First-principles data

Formula & Case & Method & Result \\
\hline
RuF₅ + CH₃CH₂OH → Ru(CH₃CH₂O)F₄ + HF (gas-phase protonolysis) & - & ωB97X-D3(BJ) & Ru-F distance (reacting bond in the first reactant) 1.83 Å; Ru-F Mayer bond order (reacting bond in the first reactant) 0.89; Hirshfeld charge on the Ru in the first reactant 1.02 e; H-O distance (reacting bond in the second reactant) 0.96 Å; H-O Mayer bond order (reacting bond in the second reactant) 0.98 \\
the reactant complex of the gas-phase insertion RuF5 + SiCl2 → Ru(SiCl2F)F4 & quartet & ωB97X-D3(BJ) & Ru-F distance (bond that the reaction breaks) 2.05 Å; Ru-F Mayer bond order (bond that the reaction breaks) 0.36; Ru-Si distance (bond that the reaction forms) 3.23 Å; Ru-Si Mayer bond order (bond that the reaction forms) 0.05; Si-F distance (bond that the reaction forms) 1.79 Å; Si-F Mayer bond order (bond that the reaction forms) 0.63 \\
gas-phase formation of Ru(NH$_2$)$_3$F$_2$ and HF from Ru(NH$_2$)$_2$F$_3$ and NH$_3$ by protonolysis & - & ωB97X-D3(BJ) & Ru-F distance (reacting bond in the first reactant) 1.91 Å; Ru-F Mayer bond order (reacting bond in the first reactant) 0.79; Hirshfeld charge on the Ru in the first reactant 0.81 e; H-N distance (reacting bond in the second reactant) 1.01 Å; H-N Mayer bond order (reacting bond in the second reactant) 1.00 \\